r2SCAN predicts that the boron–titanium complex (B_Mg–Ti_Mg) in rock-salt MgO (charge +2, C1 but nearly Cs symmetry, local vibrational mode: the 3rd highest of 4, mostly of atoms other than the defect's B) (remark: its lab check passed, but had no case like this) has a ¹¹B→¹⁰B isotope shift of the harmonic frequency for the defect's B atom of 2.3 cm⁻¹. r2SCAN gives the copper–hydrogen complex (Cu_Zn–H_i) in zincite (ZnO) (charge 0, Cs symmetry, local vibrational mode: the highest of 4, mainly a stretch of O-H) a H→D isotope shift of the defect's harmonic vibrational frequency of -894.6 cm⁻¹, a ratio of harmonic wavenumbers before and after replacing the H atom in the defect with deuterium of 1.374 and a change in harmonic vibrational frequency on ¹⁸O labelling of one ¹⁶O lying 0.99 Å from the H of the defect of -10.7 cm⁻¹. r2SCAN gives the gallium–fluorine complex (Ga_Si–F_i) in c-Si (charge 0, C1 symmetry, local vibrational mode: the only one, mainly a stretch of Si-F) an isotopic shift Δν in the harmonic approximation (³⁰Si relative to ²⁸Si at a site 1.65 Å from the F of the defect) of -7.9 cm⁻¹. r2SCAN gives C on O's site next to Lu on Hf's site in monoclinic HfO2 (P21/c) (charge +3, at a 3-fold site of O, C1 symmetry, local vibrational mode: the highest of 3) (remark: its lab check passed, but had no case like this; the structure may be metastable in r2SCAN) a Δω_harm (¹²C→¹³C at defect C) of -31.4 cm⁻¹ and a change in harmonic vibrational frequency on ¹⁸O labelling of one ¹⁶O lying 1.31 Å from the C of the defect of -19.7 cm⁻¹. r2SCAN gives the boron–hydrogen complex (B_Si–H_i) in sinoite (Si2N2O) (charge 0, C1 symmetry, local vibrational mode: the highest of 2, mainly a stretch of O-H) a H→D isotope shift of the defect's harmonic vibrational frequency of -1032.4 cm⁻¹, a ratio of harmonic wavenumbers before and after replacing the H atom in the defect with deuterium of 1.374 and a change in harmonic vibrational frequency on ¹⁸O labelling of one ¹⁶O lying 0.96 Å from the H of the defect of -12.4 cm⁻¹. r2SCAN predicts that the beryllium–hydrogen complex (Be_In–H_i) in zinc-blende InP (F-43m) (charge 0, C3v symmetry, local vibrational mode: the 2nd highest of 7 found about its light atoms, 2-fold degenerate) (remark: further local modes may be missing) has a H→D isotope shift of the defect's harmonic vibrational frequency of -3.9 cm⁻¹ and a ratio of harmonic wavenumbers before and after replacing the H atom in the defect with deuterium of 1.007. r2SCAN gives N on O's site next to Si on In's site in bixbyite In2O3 (Ia-3) (charge 0, C1 symmetry, local vibrational mode: the 5th highest of 7 found about its light atoms) (remark: its lab check passed, but had no case like this; the structure may be metastable in r2SCAN) a change in harmonic vibrational frequency on ¹⁵N labelling of the ¹⁴N atom of the defect of -0.6 cm⁻¹ and an isotopic shift Δν in the harmonic approximation (³⁰Si relative to ²⁸Si at the Si atom of the defect) of -3.9 cm⁻¹. r2SCAN gives the carbon–carbon complex (C_O–C_O) in α-quartz SiO2 (P3_221) (charge -1, C1 symmetry, local vibrational mode: the 2nd highest of 2, shared by the defect's C and C, in a phonon gap) (remark: its lab check passed, but had no case like this) an isotopic shift Δν in the harmonic approximation (³⁰Si relative to ²⁸Si at a site 1.80 Å from the C of the defect) of -4.3 cm⁻¹. r2SCAN predicts that Ge on Al's site next to interstitial H in α-Al2O3 (R-3c) (charge 0, C3 symmetry, local vibrational mode: the 2nd highest of 2, a bend or wag of H across its bond to Ge, 2-fold degenerate) has a H→D isotope shift of the defect's harmonic vibrational frequency of -328.5 cm⁻¹ and a ratio of harmonic wavenumbers before and after replacing the H atom in the defect with deuterium of 1.350. r2SCAN predicts that interstitial H next to interstitial N in wurtzite GaN (P63mc) (charge +1, C1 symmetry, local vibrational mode: the highest of 7, mainly a stretch of N-H) has a H→D isotope shift of the defect's harmonic vibrational frequency of -858.1 cm⁻¹, a ratio of harmonic wavenumbers before and after replacing the H atom in the defect with deuterium of 1.370 and a change in harmonic vibrational frequency on ¹⁵N labelling of the ¹⁴N atom of the defect of -6.6 cm⁻¹. r2SCAN gives the silicon–hydrogen complex (Si_Hf–H_i) in HfZrO4 (Pc) (polar orthorhombic phase, Hf and Zr in alternate (001) planes, charge -1, C1 symmetry, local vibrational mode: the 3rd highest of 6, a bend or wag of H across its bond to Si) an isotopic shift Δν in the harmonic approximation (³⁰Si relative to ²⁸Si at the Si atom of the defect) of -2.3 cm⁻¹ and a change in harmonic vibrational frequency on ¹⁸O labelling of one ¹⁶O lying 1.64 Å from the Si of the defect of -15.0 cm⁻¹. r2SCAN gives the aluminum–fluorine complex (Al_Si–F_i) in 4H-SiC (P6_3mc) (4H polytype, charge 0, Cs symmetry, local vibrational mode: the 2nd highest of 4, mostly of atoms other than the defect's F and Al, in a phonon gap) (remark: its lab check passed, but had no case like this) a harmonic wavenumber shift on replacing ¹²C with ¹³C at a neighboring site 2.36 Å from the defect Al atom of -14.6 cm⁻¹. r2SCAN predicts that the vacancy–hydrogen complex (v_In–H_i) in InGaZnO4 (P2/m) (Ga and Zn ordered in rows, charge -2, Cs symmetry, local vibrational mode: the 3rd highest of 3, a bend or wag of H across its bond to O) has a change in harmonic vibrational frequency on ¹⁸O labelling of one ¹⁶O lying 0.98 Å from the H of the defect of -3.3 cm⁻¹. r2SCAN gives B on Si's site next to a vacancy of Si in zinc-blende SiGe (F-43m) (an ordered alloy, charge -1, Cs symmetry, local vibrational mode: the 3rd highest of 3, mainly a stretch of Ge-B) (remark: a nearby empty level may soften the modes too much; another spin is lower in r2SCAN) a ¹¹B→¹⁰B isotope shift of the harmonic frequency for the defect's B atom of 21.2 cm⁻¹. r2SCAN predicts that an interstitial oxygen atom (O_i) in C (Fd-3m) (charge 0, C2 symmetry, local vibrational mode: the 2nd highest of 2 found about its light atoms, mostly of atoms other than the defect's O) has a harmonic wavenumber shift Δν on substituting ¹⁸O for ¹⁶O at the defect's oxygen site of -3.2 cm⁻¹. r2SCAN gives the carbon–oxygen complex (C_Si–O_N) in beta-Si3N4 (P6_3/m) (charge +1, Cs symmetry, local vibrational mode: the 2nd highest of 3) a Δω_harm (¹²C→¹³C at defect C) of -27.5 cm⁻¹.